{"formula": "Mg6GeO8", "sg": "Fm-3m, #225", "case": "under biaxial strain of +1.6% in the (001) plane, other dimensions fixed", "xc": "DD-r2SCANH", "calculated band gap [eV]": 7.7}
{"formula": "TiNb3Ga4", "sg": "Pmm2, #25", "case": "+2% biaxial strain parallel to (001)", "xc": "HSE06", "calculated band gap [eV]": 0.0}
{"formula": "UCoSn5", "sg": "P4/mmm", "xc": "LDA", "calculated band gap [eV]": 0.0}
{"formula": "CrTe2", "sg": "Pnnm, #58", "case": "+1% biaxial strain parallel to (001)", "xc": "OFR2", "remark": "not the ground state", "calculated band gap [eV]": 0.0}
{"formula": "Mn4Co2PbSi", "sg": "P-4m2", "xc": "r²SCAN", "calculated band gap [eV]": 0.0}
{"formula": "C2H10N2OSe3W", "sg": "P2_1/c, #14", "xc": "GW (G0W0 from r2SCAN)", "calculated band gap [eV]": 3.9}
{"formula": "ordered Mg0.5Cd0.25Zn0.25S", "sg": "Cm, #8", "case": "6 GPa", "xc": "HSE06", "calculated band gap [eV]": 3.5}
{"formula": "wolframite-type ScTaO4", "sg": "P2/c", "case": "-2.4% uniaxial strain along [010]", "xc": "GGA-PBEsol", "calculated band gap [eV]": 4.0}
{"formula": "In4AlP4Sb", "sg": "Imm2", "case": "-3% biaxial strain in the (001) plane", "xc": "HSE06", "calculated band gap [eV]": 0.8}
{"formula": "MgBi2O4", "sg": "C2/m, #12", "case": "1.5 GPa", "xc": "HSE06", "calculated band gap [eV]": 2.8}
{"formula": "Ta2MoPd9", "sg": "P4/mmm", "case": "+3.6% biaxial strain in the (001) plane", "xc": "PBEsol+DMFT", "calculated band gap [eV]": 0.0}
{"formula": "Ta2TiSiC4", "sg": "P3m1, #156", "case": "under biaxial strain of +2% in the (10-10) plane, other dimensions fixed", "xc": "vdW-DF-C09", "calculated band gap [eV]": 0.0}
{"formula": "Ba4SnGe3O12", "sg": "P1", "case": "-2% biaxial strain in the (001) plane", "xc": "r2SCAN0", "calculated band gap [eV]": 5.7}
{"formula": "B11 TiAu", "sg": "P4/nmm", "case": "+1.6% uniaxial strain along [001]", "xc": "r²SCAN", "calculated band gap [eV]": 0.0}
{"formula": "EuPo", "sg": "Fm-3m, #225", "xc": "HSE06", "remark": "doubtful", "calculated band gap [eV]": 1.0}
{"formula": "CuGa2S4", "sg": "P-3m1, #164", "xc": "HSE06", "calculated band gap [eV]": 0.0}